Simulation summary

PBEsol predicts that a two-dimensional (2D) nanosheet of Fe2 O1 Te1 (remark: doubtful: the cells may differ in a second way, such as a distortion that only some of them made, so their differences needn't come from the stated change) has a DOS near E_F (about ±0.2 eV) of 0.642 states/eV per atom, a degree of spin polarisation around E_F of -44.54 % and a maximum local spin moment of 2.725 μB.